Simulation summary

- SrZrPt2, (110)-oriented film, thickness: approx. 10 Å, indexing: ordered cell: DFT (PBEsol) lattice constant a 4.791 Å, lattice constant b 7.383 Å, mean distance to the nearest neighbour 2.800 Å, height between the outermost atoms 7.957 Å